Simulation summary

Calculations on H2 on Al/Rh-terminated RhAl(110) in the presence of preadsorbed CH3 (8.9 × 10¹⁴ cm⁻²) (lateral cell area: 1.01 nm²) with r2SCAN+rVV10//rev-vdW-DF2 (remark: a rough estimate, and no saddle) yield an energy for the molecule to squeeze through the adlayer, with the gas-phase molecule as zero of 0.28 eV.

With RPBE//rev-vdW-DF2, we obtain for Rh(CH2CHCH2)(CO)2 adsorbed on Si-terminated MnP-type RhSi(011) (axes b < a < c) precovered with 7.6 CH3 per nm² (1.58 nm² cell) (remark: the search may have missed a lower arrangement of the layer; a rough estimate, and no saddle; the path's top lies elsewhere) an energy for the molecule to squeeze through the adlayer, with the gas-phase molecule as zero of 2.71 eV.

Calculations on Ni(CH2CHCH2)Cp adsorbed on Si-terminated NiSi2(111) precovered with 7.8 Cl per nm² (lateral cell area: 1.15 nm²) with RPBE//rev-vdW-DF2 (remark: a rough estimate, and no saddle; the path's top lies elsewhere) yield an energy for the molecule to squeeze through the adlayer, with the gas-phase molecule as zero of 4.20 eV.

With RPBE//rev-vdW-DF2, we obtain for adsorbed TiBr4 on the aluminum-terminated (110) surface of Al3Ti already bearing 7.1 CH3 per square nanometer (lateral cell area: 1.4 nm²) (remark: the layer has a lower arrangement that the search missed; the search may have missed a lower arrangement of the layer; the layer is metastable; a rough estimate, and no saddle) an energy for the molecule to squeeze through the adlayer, with the gas-phase molecule as zero of 3.58 eV.

Calculations on SiH4 adsorbed on Si-terminated TaSi2(10-12) precovered with 6.5 I per nm² (1.53 nm² cell) with optB88-vdW//rev-vdW-DF2 (remark: the search may have missed a lower arrangement of the layer; a rough estimate, and no saddle; the path's top lies elsewhere) yield an energy for the molecule to squeeze through the adlayer, with the gas-phase molecule as zero of 1.51 eV.

With r2SCAN+rVV10//rev-vdW-DF2, we obtain for adsorbed Ru(CO)4 on the aluminum-terminated (100) surface of RuAl already bearing 7.4 CO per square nanometer (lateral cell area: 1.07 nm²) (remark: a rough estimate, and no saddle) an energy for the molecule to squeeze through the adlayer, with the gas-phase molecule as zero of 0.14 eV.

With optB88-vdW//rev-vdW-DF2, we obtain for WCl5 on Si-terminated tetragonal WSi2(112) in the presence of preadsorbed iodine (5.6 × 10¹⁴ atoms/cm²) (lateral cell area: 1.24 nm²) (remark: the layer has a lower arrangement that the search missed; may include a further rebuilding of the surface; a rough estimate, and no saddle; the path's top lies elsewhere) an energy for the molecule to squeeze through the adlayer, with the gas-phase molecule as zero of 0.57 eV.

With r2SCAN+rVV10//rev-vdW-DF2, we obtain for TaCl5 adsorbed on the Al-terminated Al3Ta(110) surface pre-covered by 4.3 I nm⁻² (lateral cell area: 1.4 nm²) (remark: a rough estimate, and no saddle; the path's top lies elsewhere) an energy for the molecule to squeeze through the adlayer, with the gas-phase molecule as zero of 0.18 eV.

Calculations on TiBr4(ads) on C54-TiSi2(111) (Si-term., 17.6 H/nm² preadsorbed) (lateral cell area: 1.36 nm²) with optB88-vdW//rev-vdW-DF2 (remark: the layer has a lower arrangement that the search missed; the search may have missed a lower arrangement of the layer; may include a further rebuilding of the surface; a rough estimate, and no saddle; the path's top lies elsewhere) yield an energy for the molecule to squeeze through the adlayer, with the gas-phase molecule as zero of 0.17 eV.